First-principles data

Y3AgPd2Si2Ge (space group Amm2) by MS-B86bl (remark: doubtful: it includes the strain energy of another functional's geometry) → formation energy -0.9 eV per atom
Ta2Te3 (space group C2/m), sheet, 1 layer by HSE06+D3(BJ) → electronic DOS in a window of about ±0.2 eV centered on the Fermi energy 0.317 states/eV per atom
ThSe<sub>2</sub>Cl<sub>2</sub> (space group #12) by rVV10 → mean atomic volume 30 Å³ per atom
MgLaRhSi2 (space group I-4m2), (100) surface, 6.2 Å film by HISS → theoretical E<sub>g</sub> 0.0 eV
Ca<sub>2</sub>SiTe<sub>4</sub> (space group #65) by HSE06 hybrid DFT → electronic DOS in a window of about ±0.4 eV centered on the Fermi energy 0.119 states/eV per atom
Nb<sub>2</sub>YO<sub>6</sub> (space group #12) by r2SCAN+D3(BJ) → mean atomic volume 13 Å³ per atom
AgMgRbTe<sub>2</sub>, (100)-oriented slab, about 9 Å thick by PBEsol+D3 → IP 4.2 eV
ScCa<sub>2</sub>SbO<sub>6</sub> (space group #14), Sn dopant on a Sb site, 1 in 4 by r2SCAN meta-GGA (remark: doubtful) → energy of substitution 2.1 eV
Al<sub>2</sub>GaIn<sub>3</sub>N<sub>6</sub> (space group #146), neutral In vacancy, 24-atom cell by r2SCAN+D3(BJ) → theoretical widest band gap in the vicinity of the Fermi level 0.328 eV, theoretical energy separation between the highest filled and lowest empty states 0.328 eV
Sc5SbBi4 (space group Immm), neutral Cu interstitial, 30-atom cell, from the pure elements by r2SCAN+SOC (remark: doubtful: it includes the strain energy of another functional's geometry) → defect formation energy 0.6 eV
NiYb<sub>2</sub>BaO<sub>5</sub>, (100)-oriented slab, about 7 Å thick by DFT (PBEsol) (remark: doubtful: the cells may be in different spin or electronic states, so their differences needn't come from the stated change) → electronic DOS in a window of about ±0.2 eV centered on the Fermi energy 1.818 states/eV per atom, spin polarisation near the Fermi level -98.20 %, largest local magnetic moment (spin contribution) 0.876 μB
thallium(I) oxide (Tl<sub>2</sub>O) (space group #166), two-dimensional crystal, 4 layers by DFT-LDA → electron affinity χ 4.2 eV
RbCsTe<sub>3</sub> (space group #36) by DFT-LDA → CBM effective mass 0.53 mₑ
Sc3Pd2Al3Si (space group P31m), neutral Sc vacancy, 54-atom cell by r2SCAN+D3(BJ)-ATM → electronic DOS in a window of about ±0.4 eV centered on the Fermi energy 0.422 states/eV per atom
Al<sub>2</sub>Ag<sub>3</sub>Au<sub>3</sub> (space group #189), neutral O at an interstitial site, 24-atom cell by r2SCAN+D4 → electronic DOS in a window of about ±0.4 eV centered on the Fermi energy 0.188 states/eV per atom
Ca2CoSn8 (space group P4/mmm) by r2SCAN meta-GGA → electronic DOS in a window of about ±0.4 eV centered on the Fermi energy 0.414 states/eV per atom
Al<sub>8</sub>C<sub>3</sub>N<sub>4</sub> (space group #166), In dopant on an Al site (next to 1 N), 1 in 24 by r2SCAN meta-GGA → electronic DOS in a window of about ±0.4 eV centered on the Fermi energy 0.089 states/eV per atom
NbTiGe (space group #189), (10-10) slab, 11.9 Å film by DFT (PBEsol) → electronic DOS in a window of about ±0.2 eV centered on the Fermi energy 0.832 states/eV per atom
double perovskite cesium sodium lanthanum chloride, Ca dopant on a Na site, 1 in 4 by r2SCAN meta-GGA → energy of substitution 0.6 eV
MgCd3SSe3 (space group Cm), (010) surface, 8.5 Å film by r2SCAN meta-GGA → IP 6.3 eV
Sc3Cu3SiGe2 (space group P-62m), (10-10) surface, 16.7 Å film by HSE06 hybrid DFT → electronic DOS in a window of about ±0.2 eV centered on the Fermi energy 0.139 states/eV per atom
Co<sub>4</sub>Rh (space group #187), Fe dopant on a Co site (site 1 of 5), 12.5% Fe by PBEsol+DMFT → largest paramagnetic-state d-shell local moment at long times 1.479 μB, largest instantaneous d-electron local moment 2.282 μB
Ni<sub>2</sub>CuGeO<sub>6</sub> (space group #146), neutral O vacancy (site 2 of 2), 40-atom cell by r2SCAN meta-GGA (remark: doubtful) → electronic DOS in a window of about ±0.4 eV centered on the Fermi energy 0.259 states/eV per atom, spin polarisation near the Fermi level 75.41 %, total spin moment per cell 8.002 μB, largest local magnetic moment (spin contribution) 1.466 μB
scheelite-type BaWO4 (space group I41/a), (001) surface, 12.5 Å film by DFT (PBEsol) → electron affinity χ 2.4 eV